First-principles data

Task: estimate the HSE06@PBE result for rorisite (CaFCl) (space group P4/nmm).
Answer: calculated Eg 7.39 eV

Q: What does GW (G₀W₀@PBE) give for Ga2AlAs3 (space group Imm2)?
A: The calculated Eg is 1.80 eV.